formula & case & method & remark & vertical level above valence band of In0.5Ga0.5As (charge 0 to -1) [eV] & relaxation energy after the vertical transition (charge 0 to -1) [eV] & vertical level above valence band of In0.5Ga0.5As (charge -1 to 0) [eV] & relaxation energy after the vertical transition (charge -1 to 0) [eV] & mass-weighted displacement ΔQ between the charge states (0/-1) [amu^½ Å] \\
\hline
interstitial H near the interface of Al2O3 on cation-terminated In0.5Ga0.5As(001) & 0.1 Å into the amorphous Al2O3 from interface 1, the upper cation-terminated (001) face of In0.5Ga0.5As against Al2O3, bonded to 1 O at charge +1, bonded to 1 O at charge -1 & HSE06 & one site in one model; one charge is only metastable; the H stays a proton, with its electrons on the stack's own atoms; this method missed its lab check & 1.19 & 0.37 & 0.39 & 0.43 & 6.1 \\